Computed values

Within PBEsol (partly with r²SCAN force constants) + T-matrix and Boltzmann transport, Zn on Si's site in beta-Si3N4 [P63/m] (neutral, 2 unpaired electrons, 1e20 defects/cm³, averaged over directions) (remark: the same calculation in r2SCAN missed its lab check; leaves out scattering by the defect's spin or reorientation; may not be converged in the phonon mesh; this method makes the pure crystal's conductivity far too high; the force constants are rough; sensitive to a small gap between the defect's levels) is found to have an added thermal resistivity at 300 K of 13 m K/kW.